amorphous InGaZnO4 of low density (5.53 g/cm³), In atom (with a share of the trapped electrons; neighbours O at 2.13, 2.15, 2.19 and 2.35 Å; nearest metal In at 3.10 Å; 1.92 Å from the defect) at an O vacancy (charge 0; the missing O was bonded to 2 In and 2 Zn; nearest metals In at 1.6 Å, In at 1.9 Å, Zn at 2.4 Å, Zn at 3.1 Å and Ga at 3.6 Å) / LAK on r²SCAN geometries (remark: such values missed their lab check, which had only other elements; a learned potential made the glass) / ¹¹⁵In nuclear quadrupole coupling constant (C_Q): -93 MHz / EFG asymmetry parameter η: 0.70
In-Ga-Zn oxide (amorphous, 4:2:3 metal atomic ratio), In atom (bonded to 5 O at 2.04 to 2.24 Å), defect-free, quenched sample 6 / r²SCAN with semicore states (remark: such values missed their lab check, which had only other elements; a learned potential made the glass; the sign means little, as η is near 1) / ¹¹⁵In nuclear quadrupole coupling constant (C_Q): 270 MHz
amorphous In-Ga-Zn oxide (In:Ga:Zn = 2:1:3), In atom (bonded to 6 O at 2.12 to 2.30 Å), defect-free, quenched sample 1 / r2SCAN meta-GGA (remark: such values missed their lab check, which had only other elements; a learned potential made the glass) / ¹¹⁵In nuclear quadrupole coupling constant (C_Q): 116 MHz / EFG asymmetry parameter η: 0.79
amorphous In-Ga-Zn oxide (In:Ga:Zn = 2:1:1), In atom (bonded to 5 O; 3.76 Å from the defect) at an O vacancy holding two H (charge 0; as two H on metals; the missing O was bonded to 1 In, 1 Ga and 2 Zn; nearest metals In at 1.9 Å, Ga at 2.0 Å, Zn at 2.1 Å, Zn at 2.2 Å and Zn at 3.6 Å) / LAK on r²SCAN geometries (remark: such values missed their lab check, which had only other elements; a learned potential made the glass) / ¹¹⁵In nuclear quadrupole coupling constant (C_Q): 223 MHz
In-Ga-Zn oxide (amorphous, 3:1:2 metal atomic ratio), In atom (bonded to 6 O at 2.13 to 2.28 Å), defect-free, quenched sample 1 / HSE06 on r²SCAN geometries (remark: such values missed their lab check, which had only other elements; a learned potential made the glass) / ¹¹⁵In nuclear quadrupole coupling constant (C_Q): 164 MHz
In-Ga-Zn oxide (amorphous, 10:1:1 metal atomic ratio), In atom (bonded to 6 O at 2.13 to 2.29 Å), defect-free, quenched sample 1 / r²SCAN with semicore states (remark: such values missed their lab check, which had only other elements; a learned potential made the glass) / ¹¹⁵In nuclear quadrupole coupling constant (C_Q): -237 MHz
In-Ga-Zn oxide (amorphous, 1:4:1 metal atomic ratio), In atom (bonded to 6 O; 3.88 Å from the defect) at interstitial H (charge -1; as H on metal; nearest metals Ga at 1.6 Å, Ga at 2.2 Å, Ga at 3.2 Å, Ga at 3.3 Å and In at 3.4 Å) / HSE06 on r²SCAN geometries (remark: such values missed their lab check, which had only other elements; a learned potential made the glass; usually not the lowest form at this charge; includes a lasting rearrangement of the glass) / ¹¹⁵In nuclear quadrupole coupling constant (C_Q): -286 MHz
amorphous In-Ga-Zn oxide (In:Ga:Zn = 2:2:1), In atom (bonded to 5 O at 2.05 to 2.37 Å), defect-free, quenched sample 4 / r²SCAN with semicore states (remark: such values missed their lab check, which had only other elements; a learned potential made the glass; the sign means little, as η is near 1) / ¹¹⁵In nuclear quadrupole coupling constant (C_Q): -219 MHz
amorphous InGaO_x (In/Ga = 1/1), In atom (bonded to 5 O and 1 H; to 5 O without the defect; 2.13 Å from the defect) at an O vacancy holding two H (charge 0; as two H on metals; the missing O was bonded to 1 In and 2 Ga; nearest metals Ga at 1.9 Å, Ga at 2.0 Å, In at 2.2 Å, In at 3.2 Å and Ga at 3.2 Å) / r2SCAN meta-GGA (remark: such values missed their lab check, which had only other elements; a learned potential made the glass) / ¹¹⁵In nuclear quadrupole coupling constant (C_Q): -154 MHz / EFG asymmetry parameter η: 0.44
In-Ga-Zn oxide (amorphous, 5:1:3 metal atomic ratio), In atom (bonded to 6 O at 2.13 to 2.32 Å), defect-free, quenched sample 4 / LAK on r²SCAN geometries (remark: such values missed their lab check, which had only other elements; a learned potential made the glass) / ¹¹⁵In nuclear quadrupole coupling constant (C_Q): 113 MHz
In-Ga-Zn oxide (amorphous, 3:2:1 metal atomic ratio), In atom (bonded to 5 O; 2.87 Å from the defect) at interstitial H (charge +1; as a hydroxyl; nearest metals Ga at 2.4 Å, In at 2.6 Å, In at 2.9 Å, In at 2.9 Å and In at 3.1 Å) / LAK on r²SCAN geometries (remark: such values missed their lab check, which had only other elements; a learned potential made the glass; includes a lasting rearrangement of the glass) / ¹¹⁵In nuclear quadrupole coupling constant (C_Q): -285 MHz
amorphous In-Ga oxide (In:Ga = 3:1), In atom (bonded to 6 O at 2.12 to 2.25 Å), defect-free, quenched sample 4 / LAK on r²SCAN geometries (remark: such values missed their lab check, which had only other elements; a learned potential made the glass) / ¹¹⁵In nuclear quadrupole coupling constant (C_Q): 172 MHz